{"compound": "I4/m Nb5Se4(110) on R-3m BaSiF6(10-10)", "method": "r²SCAN+rVV10 with HSE06 band edges", "remark": "this method failed a lab check: a barrier's change between two metals on one substrate", "ΦBn [eV]": 3.07, "ΦBp [eV]": 7.25}
{"compound": "hexagonal pentatitanium trisilicide (101̄0) on an orthorhombic disilicon dinitride oxide (110) substrate", "method": "r²SCAN+rVV10 with HSE06 band edges", "remark": "this method failed a lab check: a barrier's change between two metals on one substrate", "ΦBn [eV]": 2.97, "ΦBp [eV]": 3.68}
{"compound": "interface between diplatinum silicide and In₂AsP (110)", "method": "r²SCAN with HSE06 band edges", "remark": "this method failed a lab check: a barrier's change between two contacts on one III–V crystal; this method failed a lab check: a barrier's change between two nitrides or other such compounds on Si or Ge", "ΦBn [eV]": -0.07, "ΦBp [eV]": 0.82}
{"compound": "cerium (001)/yttrium fluoride (001)", "method": "r²SCAN+rVV10 with HSE06 band edges", "ΦBn [eV]": 2.62}
{"compound": "interface between ScRe₂ and c-BN (001)", "method": "r²SCAN with HSE06 band edges", "remark": "this method failed its lab check", "ΦBn [eV]": 2.80, "ΦBp [eV]": 2.98}
{"compound": "interface between scandium monosilicide and gallium antimonide (001)", "method": "r²SCAN with HSE06 band edges", "remark": "this method failed a lab check: a barrier's change between two contacts on one III–V crystal; this method failed a lab check: a barrier's change between two nitrides or other such compounds on Si or Ge", "ΦBn [eV]": 0.17, "ΦBp [eV]": 0.36}
{"compound": "interface between ZrNi and silicon (001)", "method": "r²SCAN with HSE06 band edges", "remark": "this method failed its lab check", "ΦBn [eV]": 0.42, "ΦBp [eV]": 0.70}
{"compound": "interface between niobium and 4H-SiC (0001)", "method": "r²SCAN with HSE06 band edges", "remark": "this method failed its lab check", "ΦBn [eV]": 0.80, "ΦBp [eV]": 2.34}